Computed values

Within DFT (PBEsol), HfTi2CN2(010) in Imm2 (d_slab = 6.5 Å) is found to have a mean nearest-neighbor separation of 2.099 Å, a separation of the film's two opposite outermost atomic planes of 4.429 Å and a minimum distance between any two atoms of 2.032 Å.

Within PBE+D3(BJ), a sheet of 1T-TiSe2 in P-3m1 (2 layers) is found to have a mean nearest-neighbor separation of 2.543 Å, a thickness excluding van der Waals radii of 9.065 Å and an average layer-to-layer distance of 5.933 Å.

The (001) surface of alpha-MoSi2 in I4/mmm (3.9 Å film) was studied in DFT (PBEsol), where its mean nearest-neighbor separation equals 2.483 Å, its separation of the film's two opposite outermost atomic planes equals 2.441 Å and its minimum distance between any two atoms equals 2.441 Å.

Within DFT (r2SCAN), LuCsS2(11-20) in R-3m (d_slab = 7.9 Å) is found to have a mean nearest-neighbor separation of 2.811 Å, a separation of the film's two opposite outermost atomic planes of 7.093 Å and a minimum distance between any two atoms of 2.527 Å.

The (100) surface of SrLaCuO4 in I4mm (9.5 Å film) was studied in DFT (LDA), where its mean nearest-neighbor separation equals 2.066 Å, its separation of the film's two opposite outermost atomic planes equals 8.051 Å and its minimum distance between any two atoms equals 1.821 Å.

Within DFT (PBEsol), Ni3Fe2Mn(001) in P2/m (d_slab = 18.2 Å) is found to have a mean nearest-neighbor separation of 2.439 Å, a separation of the film's two opposite outermost atomic planes of 16.37 Å and a minimum distance between any two atoms of 2.419 Å.

ScLa3(0001) in P63/mmc (d_slab = 5.7 Å) was studied in DFT (LDA), where its mean nearest-neighbor separation equals 3.246 Å, its separation of the film's two opposite outermost atomic planes equals 2.661 Å and its minimum distance between any two atoms equals 3.246 Å.

Within DFT (PBEsol), the (100) surface of rutile VO2 in P42/mnm (9.1 Å film) is found to have a mean nearest-neighbor separation of 1.825 Å, a separation of the film's two opposite outermost atomic planes of 8.743 Å and a minimum distance between any two atoms of 1.742 Å.

MnP-type IrSi(001) (d_slab = 9.4 Å) was studied in DFT (PBEsol), where its mean nearest-neighbor separation equals 2.384 Å, its separation of the film's two opposite outermost atomic planes equals 8.236 Å and its minimum distance between any two atoms equals 2.373 Å.

The (111) surface of L12 Pt3Zn in Pm-3m (4.5 Å film) was studied in DFT (LDA), where its mean nearest-neighbor separation equals 2.672 Å, its separation of the film's two opposite outermost atomic planes equals 2.281 Å and its minimum distance between any two atoms equals 2.660 Å.

The (100) surface of TiWO5 in Pmn21 (7.6 Å film) was studied in DFT (PBE), where its mean nearest-neighbor separation equals 1.779 Å, its separation of the film's two opposite outermost atomic planes equals 6.503 Å and its minimum distance between any two atoms equals 1.699 Å.

Within DFT (PBEsol), the (001) surface of RuO2 in Pa-3 (4.8 Å film) is found to have a mean nearest-neighbor separation of 1.866 Å, a separation of the film's two opposite outermost atomic planes of 3.745 Å and a minimum distance between any two atoms of 1.833 Å.

MnP-type PtSi(001) (d_slab = 12.0 Å) was studied in DFT (PBE), where its mean nearest-neighbor separation equals 2.420 Å, its separation of the film's two opposite outermost atomic planes equals 11.02 Å and its minimum distance between any two atoms equals 2.379 Å.

Within DFT (PBE), NbLuO4(001) in P2/c (d_slab = 7.8 Å) is found to have a mean nearest-neighbor separation of 1.935 Å, a separation of the film's two opposite outermost atomic planes of 7.190 Å and a minimum distance between any two atoms of 1.842 Å.

Within DFT (LDA), IrTiO4(100) in Cmmm (d_slab = 6.4 Å) is found to have a mean nearest-neighbor separation of 1.878 Å, a separation of the film's two opposite outermost atomic planes of 5.631 Å and a minimum distance between any two atoms of 1.825 Å.

Within DFT (PBE), the (001) surface of Mg2Zn in C2/c (7.5 Å film) is found to have a mean nearest-neighbor separation of 2.930 Å, a separation of the film's two opposite outermost atomic planes of 5.224 Å and a minimum distance between any two atoms of 2.907 Å.

A sheet of TiHf3S8 in P-3m1 (1-layer) was studied in PBE+D3(BJ), where its mean nearest-neighbor separation equals 2.486 Å, its thickness excluding van der Waals radii equals 2.947 Å and its a-axis lattice constant equals 7.122 Å.

Within DFT (PBE), ZrHfO4(110) in I41/a (d_slab = 7.2 Å) is found to have a mean nearest-neighbor separation of 2.023 Å, a separation of the film's two opposite outermost atomic planes of 5.696 Å and a minimum distance between any two atoms of 2.007 Å.

Within DFT (PBE), MoP(11-20) in P-6m2 (d_slab = 4.9 Å) is found to have a mean nearest-neighbor separation of 2.413 Å, a separation of the film's two opposite outermost atomic planes of 3.729 Å and a minimum distance between any two atoms of 2.355 Å.

The (010) surface of InGa2As3 in Imm2 (18.7 Å film) was studied in DFT (PBE), where its mean nearest-neighbor separation equals 2.508 Å, its separation of the film's two opposite outermost atomic planes equals 17.33 Å and its minimum distance between any two atoms equals 2.457 Å.

Within r²SCAN+D3(BJ), a sheet of CuSe in P4/nmm (3 layers) is found to have a mean nearest-neighbor separation of 2.410 Å, a thickness excluding van der Waals radii of 13.89 Å and an average layer-to-layer distance of 5.401 Å.

Within DFT (PBEsol), the (001) surface of WMo2 in I4/mmm (9.4 Å film) is found to have a mean nearest-neighbor separation of 2.639 Å, a separation of the film's two opposite outermost atomic planes of 7.554 Å and a minimum distance between any two atoms of 2.617 Å.

Fe2EuAs2(101) in I4/mmm (d_slab = 7.4 Å) was studied in DFT (PBEsol), where its mean nearest-neighbor separation equals 2.411 Å, its separation of the film's two opposite outermost atomic planes equals 6.526 Å and its minimum distance between any two atoms equals 2.260 Å.

Within r²SCAN+D3(BJ), a sheet of Hf2TiS6 in C2/m (1 layer) is found to have a mean nearest-neighbor separation of 2.476 Å, a thickness excluding van der Waals radii of 2.917 Å, an a-axis lattice constant of 3.563 Å and a unit-cell parameter b of 18.48 Å.